Formula; Symmetry; System; experiment; Theory; Remark; Hole mass (harmonic mean over directions) [m_e]
wurtzite zinc monoselenide; P6₃mc; uniaxial strain ∥ [11̄00]: -2.25%; unstrained ZnSe (phase not stated): hole mass 0.6 m_e (300 K, zincblende and wurtzite not distinguished); GLLB-SC; -; 0.342
TiCaP₂O₈; C2/m; -; -; DFT (r2SCAN); doubtful; 3.517
HgAu₂SiS₃Se; Cm; -; -; DFT (LDA); doubtful: the gap is so narrow that the bands may be inverted; 0.338
Y2SiO5; Pnma; -; -; DFT (PBEsol); -; 1.911